DFT results

At the r²SCAN level, WFe2 [P63/mmc, #194] shows a logarithmic derivative of the magnetic moment with respect to volume of 1.00 and a bulk modulus B of 226 GPa. According to r2SCAN+U, Ba3Fe2GaO9 [P-3m1] has a logarithmic derivative of the magnetic moment with respect to volume of 0.55 and a bulk modulus B of 141 GPa. At the r²SCAN level, Nb3Mn5Co3Al [P3m1, #156] shows a logarithmic derivative of the magnetic moment with respect to volume of 2.65 and a bulk modulus B of 140 GPa. According to r²SCAN, EuYSi4N7 [P63mc, #186] has a logarithmic derivative of the magnetic moment with respect to volume of 0.01 and a bulk modulus B of 185 GPa. At the r²SCAN level, LaYAl [P-6m2] shows a logarithmic derivative of the magnetic moment with respect to volume of 2.17 and a bulk modulus B of 45.6 GPa. At the r²SCAN level, Mn4RhPd3 [Pmmm] shows a logarithmic derivative of the magnetic moment with respect to volume of 0.44 and a bulk modulus B of 144 GPa. At the r²SCAN level, BaNb2F11 [Ibam, #72] shows a logarithmic derivative of the magnetic moment with respect to volume of 0.02 and a bulk modulus B of 52.9 GPa. At the r²SCAN level, FeCo2Zn [P4/mmm] shows a logarithmic derivative of the magnetic moment with respect to volume of 0.60 and a bulk modulus B of 174 GPa. At the r²SCAN level, Zr6FeBi2 [P-62m, #189] shows a logarithmic derivative of the magnetic moment with respect to volume of 2.15 and a bulk modulus B of 104 GPa. According to r²SCAN, Ti6FeCo [I4/mmm, #139] has a logarithmic derivative of the magnetic moment with respect to volume of 4.43 and a bulk modulus B of 121 GPa. At the r²SCAN level, VPd9In2 [P4/mmm] shows a logarithmic derivative of the magnetic moment with respect to volume of 4.82 and a bulk modulus B of 163 GPa. At the r²SCAN level, Fe3Ge4 [C2/m] shows a logarithmic derivative of the magnetic moment with respect to volume of 1.19 and a bulk modulus B of 106 GPa. At the r²SCAN level, Sc4BiSbN [Cmcm, #63] shows a logarithmic derivative of the magnetic moment with respect to volume of 2.43 and a bulk modulus B of 85.9 GPa. At the r²SCAN level, Fe5Al3 [Cmmm, #65] shows a logarithmic derivative of the magnetic moment with respect to volume of 0.84 and a bulk modulus B of 121 GPa. According to r2SCAN+rVV10, AlV2Te4 [Fd-3m, #227] has a logarithmic derivative of the magnetic moment with respect to volume of 0.31 and a bulk modulus B of 62.6 GPa. According to r²SCAN, Sc2Fe3Si5 [P4/mnc] has a logarithmic derivative of the magnetic moment with respect to volume of 18.3 and a bulk modulus B of 156 GPa. According to r²SCAN, Co4MnS8 [C2/m, #12] has a logarithmic derivative of the magnetic moment with respect to volume of 1.65 and a bulk modulus B of 60.4 GPa. At the r²SCAN level, Eu5Pt2 [C2/c, #15] shows a logarithmic derivative of the magnetic moment with respect to volume of -0.02 and a bulk modulus B of 35.2 GPa. According to r²SCAN, TiNbV4 [F-43m, #216] has a logarithmic derivative of the magnetic moment with respect to volume of 5.22 and a bulk modulus B of 169 GPa. At the r²SCAN level, CrPd4Cu [P4/mmm, #123] shows a logarithmic derivative of the magnetic moment with respect to volume of 0.84 and a bulk modulus B of 169 GPa. According to r²SCAN, Ti2Nb3Cu2 [C2/m, #12] has a logarithmic derivative of the magnetic moment with respect to volume of 1.67 and a bulk modulus B of 146 GPa. According to r²SCAN, MnTi5Se10 [P-1] has a logarithmic derivative of the magnetic moment with respect to volume of 1.02 and a bulk modulus B of 40.2 GPa. At the r²SCAN level, Ca3Ni8Ga [R3m, #160] shows a logarithmic derivative of the magnetic moment with respect to volume of 7.00 and a bulk modulus B of 111 GPa. At the r²SCAN level, Ni5Zn [Cmmm, #65] shows a logarithmic derivative of the magnetic moment with respect to volume of 1.19 and a bulk modulus B of 199 GPa.